Calculated properties

compound & symmetry & functional & result \\
\hline
ilmenite-type TiSnO3 & R-3 & r²SCAN with independent particles and HSE06's gap, at long wavelengths & long-wave birefringence by independent particles 0.111; long-wave refractive index by independent particles 2.23 \\
Ba3(BO3)P & P63/mmc & HSE06 hybrid DFT & theoretical band gap 2.27 eV \\
orthorhombic RbIBrCl & Pnma & r²SCAN+rVV10 & volume 34.0 Å³ per atom \\
orthorhombic TiO(SeO$_{4}$) & Pnma & r²SCAN with independent particles and HSE06's gap, at long wavelengths & long-wave birefringence by independent particles 0.168; long-wave refractive index by independent particles 1.90 \\
ZrCrB4 & Cmmm & r2SCAN meta-GGA & density 5.70 g/cm³; energy above competing phases -14 meV/atom; cohesive energy 6.38 eV/atom; states at Fermi level 0.22 per eV per atom \\
ScGaO3 & P63/mmc & r²SCAN, of the electrons alone, at long wavelengths & refractive index 2.030; birefringence 0.049 \\
NaAlS2 & I-4m2 & r2SCAN meta-GGA & volume 20.3 Å³ per atom \\
KAuS2 & P4/mbm & r²SCAN+rVV10 & theoretical Kane energy of the transition across the least direct gap 0.00 eV \\
tetragonal Li$_{2}$BeSiS$_{4}$ & P$\bar{4}$2m & r2SCAN meta-GGA & energy of formation -1.17 eV per atom \\
LiMoO3F & C2/m & HSE06 hybrid DFT & net moment 0.00 μB per atom \\
cubic Li$_{2}$YIn & Fm$\bar{3}$m & r2SCAN meta-GGA & density 4.51 g/cm³; cohesive energy 2.80 eV/atom; states at Fermi level 0.215 per eV per atom \\
BaBi3 & Pm-3m & PBEsol, Reuss's bound at 300 K & Reuss bulk modulus at 300 K by PBEsol 41 GPa \\
rhombohedral RbTa(PO$_{4}$)$_{2}$ & R$\bar{3}$ & r2SCAN meta-GGA & energy of formation -2.67 eV per atom \\
monoclinic BiB$_{3}$S$_{6}$ & P2$_{1}$/c & HSE06 hybrid DFT & theoretical band gap 2.99 eV \\
orthorhombic NaGeNS & Pmn2$_{1}$ & r²SCAN+rVV10 & density 3.61 g/cm³; energy above competing phases 102 meV/atom; cohesive energy 3.90 eV/atom \\
hexagonal Mg$_{6}$PtAl$_{2}$ & P$\bar{6}$2m & r2SCAN meta-GGA & share of sunlight that a flat surface absorbs 22 %; plasmonic quality −ε1/ε2 at 532 nm 1.19; reflectance at 532 nm 77 %; transmittance of daylight through a film 10 nm thick 16 % \\